[HSE06 on r²SCAN geometries] low-density a-InGaZnO4 model with ρ = 4.75 g·cm⁻³, O atom (bonded to 2 In, 1 Ga and 1 Zn at 1.90 to 2.32 Å), defect-free, quenched sample 7 (remark: such values missed their lab check; a learned potential made the glass): ¹⁷O QCC (C_Q) = -2.35 MHz